Simulation summary

[vdW-DF-cx] CdZnSSe (space group Pm), (010) surface, 18.1 Å film: ionization potential = 5.69 eV
[DFT-r2SCAN] Ti5Si3 (space group P63/mcm), Cd substituting for Ti (15-fold site), 1 in 20: average DOS within approximately ±0.4 eV of the Fermi level = 0.637 states/eV per atom
[MACE-MPA-0 (machine-learned potential)] orthorhombic PtScZn (space group Cmcm, #63), neutral Zn_i center, 36-atom supercell, referenced to the pure elements: ΔEf = 1.13 eV
[DFT-r2SCAN] monoclinic Cd4Hg4S5Te3 (space group Pm, #6): a = 7.526 angstrom, unit cell dimension b = 4.347 angstrom, c lattice constant = 14.47 angstrom